[derived from HSE06, and from the study of doping limits (r2SCAN+rVV10, against HSE06's band edges)] luzonite-type InGa3P4 (space group P-43m): energy difference between the n-type and p-type doping limits = 2.77 eV